DFT results

With PBEsol, we obtain for the (100) surface of In3GaAl2N6 [C2] (9.9 Å film) a calculated E_gap of 0.84 eV.

Calculations on the (010) face of Ca₂Zn₃Ge [Pmc2₁] (d_slab = 7.7 Å) with r²SCAN (remark: doubtful) yield a density of states within about 0.2 eV of the Fermi energy of 0.570 states/eV per atom.

With GW (G0W0 from r2SCAN), we obtain for the (112̄0) face of Ca₂NH (calcium nitride hydride) [R3̄m] (d_slab = 10.6 Å) a calculated E_g (direct) of 2.419 eV.

With HLE16, we obtain for a Hf(V) center in NbVO₅ [Pnma] (substituted fraction x = 1/4) (remark: doubtful: the moment doesn't fit the electron count, so bands are partly filled on this k-mesh) a total magnetization of the cell of 0.609 μ_B and a largest local magnetic moment (spin contribution) of 0.235 μ_B.

Calculations on the (100) surface of GaAl4Sb5 [I-4m2] (4.4 Å film) with r²SCAN yield a conduction band minimum below the vacuum level of 3.72 eV.

With N12, we obtain for Ca₄Pt₃Ag [R3̄m] a density of states within about 0.4 eV of the Fermi energy of 0.317 states/eV per atom.

Calculations on the (100) face of Sc₅SiTe₄ [I4/m] (d_slab = 4.5 Å) with r2SCAN+D3(BJ)-ATM (remark: doubtful: it includes the strain energy of another functional's geometry) yield a specific surface energy of 0.95 J/m^2.

With HSE06, we obtain for the (001) surface of Rh5In6 [Immm] (13.6 Å film) a work function of 4.46 eV.

With HISS, we obtain for Cd substituting for In in Mg2La3In [C2/m] (1 in 4) a density of states within about 0.4 eV of the Fermi energy of 0.807 states/eV per atom.

With PBEsol, we obtain for the (001) face of Ag₂SO₃ (silver sulfite) [P2₁/c] (d_slab = 9.4 Å) a specific surface energy of 0.29 J/m^2.

Calculations on Hg2ZnTe3 [Cc] with PBEsol yield a calculated E_gap of 0.00 eV.

With vdW-DF-cx, we obtain for SrCa7Ni4 [P1] a density of states within about 0.4 eV of the Fermi energy of 0.810 states/eV per atom.

With MACE-MPA-0 (machine-learned potential), we obtain for Ti₂CoIr₃ [Pmn2₁] a bulk elastic modulus of 245 GPa.

Calculations on a sheet of PbBi2Po4 [R-3m] (2 layers) with rVV10 (remark: doubtful: the gap is so narrow that the bands may be inverted) yield an electron effective mass m* of 0.04 m_0.

With HSE06, we obtain for the (112̄0) face of ScZrSnC [P6₃mc] (d_slab = 6.7 Å) a calculated E_gap of 0.00 eV.

With r²SCAN, we obtain for Zr₃Sc₅Fe₂Co₆ [C2] a net magnetization of 0.17 Bohr magnetons per atom.